Sr2Mg3GaSn4 in P-4m2, neutral Sn vacancy (site 3 of 3), 30-atom cell, from the pure elements / r2SCAN+SOC (remark: doubtful: it includes the strain energy of another functional's geometry) / energy of formation 1.53 eV
Si5CGe4 in I-4, neutral C vacancy, 40-atom cell, from the pure elements / DFT-r2SCAN / energy of formation 2.73 eV
GeSiO4 in Pc, neutral Si on the Ge site, 24-atom supercell, referenced to the pure elements / DFT (LDA) (remark: doubtful: it includes the strain energy of another functional's geometry) / energy of formation -3.58 eV
YGa6AlN8 in P-42m, neutral Al self-interstitial, 32-atom supercell, referenced to the pure elements / DFT-r2SCAN / energy of formation 3.97 eV
Hf5In in P4/mmm, neutral In-site vacancy, supercell of 24 atoms, under indium-rich conditions / DFT (LDA) (remark: doubtful: it includes the strain energy of another functional's geometry) / energy of formation 2.86 eV
La2Ni4AuSb3 in P-4m2, neutral Sb interstitial, 30-atom cell, from the pure elements / vdW-DF2 (remark: doubtful: it includes the strain energy of another functional's geometry) / energy of formation 4.80 eV
MoVS3Te in P-6m2, neutral S-site vacancy (site 3 of 3), 36-atom supercell, referenced to the pure elements / SevenNet-l3i5 (machine-learned potential) (remark: doubtful: it includes the strain energy of another functional's geometry) / energy of formation 1.06 eV
Sc4AsSbBi2 in P2/m, neutral Bi-site vacancy (site 2 of 2), 32-atom supercell, referenced to the pure elements / DFT-r2SCAN / energy of formation 2.64 eV